Computed values

With hybrid DFT (HSE06), we obtain for Au on the Ge site in tetragonal germania (charge -1, spin 1, about D2h symmetry, nucleus: Ge with 6 O at 1.84 to 1.91 Å, 3.44 Å from the atom with the most spin, mean of 4 alike) a quadrupole coupling eQVzz/h of ⁷³Ge of 11.1 MHz, a field-gradient asymmetry η of 0.84, a net spin on the atom (in its Voronoi cell) of 0.002 electrons and a net d spin on the atom (in its PAW sphere) of 0.001 electrons.